* tetragonal TiZr₂HfO₈ in P4̄2m: r²SCAN formation enthalpy -3.63 eV/atom
* HfSnO4 in Cmmm, -3% biaxial strain in the (001) plane: GGA-PBEsol strain energy 25.75 meV per atom, mean in-plane stress σ∥ (positive = tensile) -11.16 GPa
* LiYCu4 in F-43m: GGA-PBEsol formation enthalpy -0.19 eV/atom
* monoclinic HfTl₂Cl₂Br₄ in C2/m: MVS effective mass of electrons 1.44 m_e